{"compound": "Li3CuF6 (lithium copper fluoride)", "space_group": "R3, No. 146", "method": "r²SCAN", "remark": "doubtful", "CBM effective mass [m_e]": 6.18}
{"compound": "K2SnI6 (potassium tin iodide)", "space_group": "P21/c, No. 14", "method": "PET-OMat-S (machine-learned potential)", "mean atomic volume [Å³/atom]": 45.1}